| Compound | Case | Functional | Remark | Result |
|---|---|---|---|---|
| fragmentation of an isolated CF3CH2I molecule into CF3⁻ and CH2I upon electron attachment | parent molecule: 1,1,1-trifluoro-2-iodoethane | r²SCAN-D4//ωB97X-D3(BJ) | not checked against measurements | thermochemical threshold energy at 0 K 2.23 eV |
| gaseous InMe(vinyl) | name: methyl(vinyl)indium | CCSD(T)//ωB97X-D3(BJ) | not checked against measurements | vertical ionization energy 6.92 eV; adiabatic ionization energy 5.93 eV; vertical electron affinity 0.99 eV; adiabatic electron affinity 1.47 eV; anion vertical detachment energy 1.74 eV |
| amorphous SiO2 with a methylated surface, used as a model of SiOCH, having 2.8 Si-CH3 and 1.4 OH per square nanometer | reaction O-H* + Ru(EtCp)(NC4H4) → O-Ru(EtCp)* + pyrrole (Ru(EtCp)(NC4H4) = (ethylcyclopentadienyl)(pyrrolyl)ruthenium) at a full inhibitor layer of bis(dimethylamino)dimethylsilane (bound by SiMe2(NMe2)2 + H* → SiC4H12N* + C2H7N; 0.7 per nm²), 1.45 nm² supercell | optB88-vdW//r²SCAN+rVV10 | not checked against measurements; from a constrained structure, not a true saddle; one patch of a glass that a learned potential made; the slab may have a lower form; the true top may be higher | transition-state energy (relative to the separated reactants) 0.19 eV; activation barrier (from the adsorbed state) 1.11 eV; shift of the transition-state energy by the inhibitor (inhibited less uninhibited surface, each at its best site) 0.36 eV |
| the gas-phase dissociative electron attachment e⁻ + Al(NCO)2 → Al(NCO) + NCO⁻ | - | CCSD(T)//ωB97X-D3(BJ) | not checked against measurements | thermochemical threshold energy at 0 K -0.38 eV |
| single Li atom on free-standing ML h-BN with an N-rich 5-7 tilt grain boundary (N-N bonds, misorientation 21.8°) | at its most stable site | r²SCAN+rVV10 | - | height above the sheet's mid-plane -2.01 Å; Bader charge of Li 0.91 e; Hirshfeld moment of Li 0.01 μB; net spin moment 1 μB; shortest Li-N distance 1.87 Å |
| the third transition state in the aqueous cleavage of the Ta-O bond of TaO(OH)2-OTaO(OH)2 (a cluster model of Ta2O5) by HF2⁻ | 3 further explicit waters, etchant at 1 mol/L, a path on which the metal first binds the new group; at this point: 2 H transfers | B3LYP-D4/C-PCM | - | Ta-O distance (bond to the leaving group) 1.967 Å; magnitude of the imaginary frequency 642 cm-1 |
| amorphous In-Ga-Zn-O (In:Ga:Zn = 1:1:2) | In atom (bonded to 5 O; 3.82 Å from the defect) at an O vacancy (charge 0; the missing O was bonded to 1 Ga and 2 Zn; nearest metals Ga at 1.5 Å, Zn at 1.6 Å, Zn at 1.7 Å, Zn at 3.2 Å and Ga at 3.3 Å) | r²SCAN | not checked against measurements; a learned potential made the glass; with the core hole its sign may differ | initial-state In 1s binding-energy shift (relative to its element's mean in the defect-free film) -0.06 eV; initial-state In 1s binding-energy shift (relative to the same atom without the defect) -0.02 eV |
| gaseous SeO3⁺ | doublet, cation of: selenium trioxide | ωB97X-D3(BJ) | - | Hirshfeld charge on the Se atom 1.02 e; least positive Hirshfeld charge on one O atom -0.07 e; most positive Hirshfeld charge on one O atom 0.12 e; Hirshfeld spin population on the Se atom 0.03; lowest Hirshfeld spin population on one O atom 0.03; highest Hirshfeld spin population on one O atom 0.92 |
| β-Si3N4(0001) with surface densities of 6.0 nm⁻² for NH2 and 6.0 nm⁻² for NH | gain peak (mostly the N-H stretch of hydrogen-bonded NH bonded to Hf and Si) in the infrared difference spectrum (after less before, reacting groups only, field normal to the surface, 20 cm-1 line width) of the step N-H* + Hf(MeCp)2Me(OMe) → N-Hf(MeCp)2(OMe)* + CH4, cell area 1.5 nm² | r²SCAN+rVV10 | such values missed their lab check in r2SCAN+rVV10; the product may have lower forms | harmonic wavenumber 3312 cm-1 |
| NH2* + O* → NH* + OH* on Al3Sc(111) (Al/Sc termination) | - | rev-vdW-DF2 | not checked against measurements | reaction energy (each species adsorbed separately) 0.53 eV |
| InGaZnO4 (amorphous, low density, 5.53 g/cm³) | O atom (neighbours Ga at 1.89 Å (which has 4 O), In at 2.10 Å (5 O), In at 2.11 Å (6 O)), pristine, quenched model 2, 1 eV broadening, energies calibrated against the measured ZnO peak | r²SCAN with a full core hole | not checked against measurements; a learned potential made the glass | peak cross-section of the O K-edge absorption (1st of 3 peaks) 0.94 Mb; peak cross-section of the O K-edge absorption (2nd of 3 peaks) 0.92 Mb; peak cross-section of the O K-edge absorption (3rd of 3 peaks) 0.72 Mb |
| the gas-phase dissociative electron attachment e⁻ + Si(nPr)F3 → SiF3⁻ + nPr | - | CCSD(T)//ωB97X-D3(BJ) | not checked against measurements | thermochemical threshold energy at 0 K 1.84 eV |